{"compound": "monoclinic Li6O2(O2)", "space_group": "C2/m, #12", "method": "r²SCAN", "formation energy from the elements [eV/atom]": -1.8}
{"compound": "Mn3AlC", "space_group": "Pm-3m", "method": "GGA-PBEsol", "formation energy from the elements [eV/atom]": -0.2}
{"compound": "monoclinic NiTiSiO5", "space_group": "P2_1/c, #14", "method": "r²SCAN+U", "formation energy from the elements [eV/atom]": -2.6}
{"compound": "FeIn2Se3S", "space_group": "P1", "method": "r²SCAN+rVV10", "formation energy from the elements [eV/atom]": -0.6}
{"compound": "orthorhombic YCoGa", "space_group": "Pnma, #62", "method": "r²SCAN", "formation energy from the elements [eV/atom]": -0.5}
{"compound": "monoclinic La2PdS5", "space_group": "P2_1, #4", "method": "r²SCAN+rVV10", "formation energy from the elements [eV/atom]": -1.7}
{"compound": "hexagonal Hf2GeO2", "space_group": "P6_3/mmc, #194", "method": "r²SCAN", "formation energy from the elements [eV/atom]": -2.3}
{"compound": "orthorhombic Li2FeF4", "space_group": "Pbam, #55", "method": "r²SCANh", "formation energy from the elements [eV/atom]": -2.9}
{"compound": "monoclinic SnVO2", "space_group": "Pc, #7", "method": "r²SCAN+U+rVV10", "formation energy from the elements [eV/atom]": -1.9}
{"compound": "MgMoCo", "space_group": "F-43m", "method": "r²SCAN", "formation energy from the elements [eV/atom]": 0.6}
{"compound": "cubic LiFeGa2", "space_group": "Fm-3m, #225", "method": "r²SCAN", "formation energy from the elements [eV/atom]": -0.1}
{"compound": "orthorhombic Pd2C", "space_group": "Cmcm, #63", "method": "r²SCAN", "formation energy from the elements [eV/atom]": 0.1}